Calculated properties

When Pt$_{2}$NiAl$_{3}$ (space group P4/mmm, #123) is calculated with RPA@r²SCAN, the formation energy is -0.8 eV per atom.
When Sr$_{2}$CoPt$_{3}$Si$_{4}$ (space group P$\bar{4}$m2, #115) is calculated with r2SCAN meta-GGA, the formation energy is -0.8 eV per atom.